Simulation summary

Compound, Case, Method, Remark, Thermochemical threshold energy at 0 K [eV]
gas-phase dissociative electron attachment e⁻ + GeMe3(NSi2H6) → GeMe3⁻ + NSi2H6, -, B2GP-PLYP-D3(BJ)//ωB97X-D3(BJ), not checked against measurements, 3.14
gas-phase dissociative electron attachment e⁻ + SbCl2(SMe) → SbCl2⁻ + SMe, -, B2GP-PLYP-D3(BJ)//ωB97X-D3(BJ), not checked against measurements; a ground state's spin is unsure, 0.71
gas-phase EI fragmentation pathway SbO2Br + e⁻ → SbO2 + Br⁺ + 2e⁻, -, ωB97M-V//ωB97X-D3(BJ), not checked against measurements, 13.54
gas-phase DEA channel C2F5CH2OH + e⁻ → CF3CF2CHOH⁻ (rearranged) + H, "parent molecule: 2,2,3,3,3-pentafluoro-1-propanol", ωB97M-V//ωB97X-D3(BJ), not checked against measurements, 0.44
the gas-phase dissociative electron attachment e⁻ + AcOMe → OAc⁻ + CH3, parent molecule: methyl acetate, B2GP-PLYP-D3(BJ)//ωB97X-D3(BJ), not checked against measurements, 0.45
electron-impact fragmentation of NbF5 gas into the cation NbF4⁺ and the atomic anion F⁻, -, B2GP-PLYP-D3(BJ)//ωB97X-D3(BJ), not checked against measurements, 10.11
gas-phase ion-pair formation e⁻ + GaCl(OEt) → GaCl⁻ + OEt⁺ (rearranged) + e⁻, -, PBE0-D3(BJ)//ωB97X-D3(BJ), not checked against measurements, 7.52
the gas-phase dissociative ionization e⁻ + MoCpMe(CO) → MoCpMe + CO⁺ + 2 e⁻, -, PBE0-D3(BJ)//ωB97X-D3(BJ), not checked against measurements; a ground state's spin is unsure, 15.73
electron-impact ion-pair formation from gas-phase Ge(NH2) giving Ge⁺ + NH2⁻, -, ωB97M-V//ωB97X-D3(BJ), not checked against measurements, 10.61
the gas-phase ion-pair formation e⁻ + BCl3 → BCl2⁺ + Cl⁻ + e⁻, -, CCSD(T)//ωB97X-D3(BJ), not checked against measurements, 8.86
gas-phase EI fragmentation pathway CH3CHF + e⁻ → C2H3F + H⁺ + 2e⁻, parent molecule: 1-fluoroethyl radical, B2GP-PLYP-D3(BJ)//ωB97X-D3(BJ), not checked against measurements, 15.11
electron-impact fragmentation of FeI2(CO)2 gas into the cation FeI(CO)2⁺ and the atomic anion I⁻, -, r²SCAN-D4//ωB97X-D3(BJ), not checked against measurements; a ground state's spin is unsure, 7.02